Simulation summary

Compound  Space group  System  Functional  Result
CsCu₅Se₃  Pmma  (100) slab, 9.9 Å slab  DFT-HSE06  ionisation energy 4.6 eV
Mo₂STe₃  C2/m  2D sheet, 1-layer slab  r2SCAN+rVV10  calculated energy band gap 1.2 eV